First-principles data

Crystal	Symmetry	Functional	E_form [eV per atom]
Cu3ICl2	I-4m2	r2SCAN+rVV10	-0.42